First-principles data

1. low-density non-crystalline InGaZnO₄ (mass density 4.75 g/cm³), Ga atom (neighbours O at 1.80, 1.83 and 1.89 Å; H at 1.57 Å; nearest metal Zn at 2.72 Å; 1.57 Å from the defect) at an O vacancy holding two H (charge 0; as two H on metals; the missing O was bonded to 2 In and 1 Ga; nearest metals Ga at 1.9 Å, In at 2.3 Å, In at 2.3 Å, In at 3.5 Å and Zn at 4.0 Å): LAK ΔSCF on r2SCAN geometries (remark: not checked against measurements; a learned potential made the glass) core-level Ga 2p binding-energy shift (relative to its element's mean in the defect-free film) -0.20 eV